| Formula | Case | Functional | Remark | Peak cross-section of the O K-edge absorption (1st of 2 peaks) [Mb] | Peak cross-section of the O K-edge absorption (2nd of 2 peaks) [Mb] |
|---|---|---|---|---|---|
| amorphous oxide with a metal composition of In:Ga:Zn = 4:1:1 | O atom (neighbours Ga at 1.80 Å (which has 4 O), In at 2.13 Å (6 O), In at 2.14 Å (6 O)), defect-free, quenched sample 4, 1 eV broadening, energy scale calibrated to ZnO's measured peak | r2SCAN with half a core hole | not checked against measurements; a learned potential made the glass | 1.18 | 1.13 |